PBEsol gives hafnium-doped wurtzite AlN (6.25% of the cation sites) with 2.08% compensating cation vacancies (film orientation (0001), +3% biaxial strain, Al44Hf3N48 simulation cell, one quasi-random structure) (remark: not checked against measurements) a c-axis longitudinal speed of sound under open-circuit conditions of 8.55 km s⁻¹.